DFT results

| Crystal | System | Theory | Remark | Core-level Ir 4f7/2 binding energy (from the Fermi level, calibrated to one measured line) [eV] | Core-level Ir 4f7/2 binding-energy shift (relative to the substrate's own line) [eV] |
|---|---|---|---|---|---|
| bare Ir(111) | surface Ir atom (bonded to 9 Ir, and to N of the adsorbate; 0.1 Å above the adsorbate-free surface's top heavy atom; one of 2 alike) beside intact adsorbed Sn(NMe2)4, coverage 0.98 per nm² | RPBE ΔSCF on r²SCAN+rVV10 geometries | its lab check passed, but had no case like this; partly dissociated, with a bond stretched by over 18%; at best metastable, as a reacted form is lower | 60.69 | -0.12 |